First-principles data

formula & system & theory & remark & excess stress per face along the cell's 5.04 Å edge (positive if tensile) [N/m] & excess stress per face perpendicular to the cell's 5.04 Å edge (positive if tensile) [N/m] & magnitude of the shear excess stress per face along the cell's 5.04 Å edge [N/m] \\
\hline
a free-standing (001) film of 6 cation layers cut from tetragonal (P42/nmc) HfO2 & indexed on a 3.6 × 3.6 × 5.2 Å cell, with 1 × (O replaced by 2 F) on each face per 25 Å² cell & r²SCAN+rVV10 & not checked against measurements; the film left that phase as it relaxed, and what it became depends on the search & -4.84 & -5.85 & 1.38 \\